DFT results

## gaseous Pt(OH)(hfac)⁺, doublet, cation of: (hexafluoroacetylacetonato)(hydroxo)platinum
ωB97X-D3(BJ) results
shortest distance from the central platinum atom to a ligand oxygen atom: 1.845 Å
longest Pt(center)–O(ligand) distance: 1.943 Å
narrowest O–Pt–O angle: 94 degrees
widest O–Pt–O angle: 171 degrees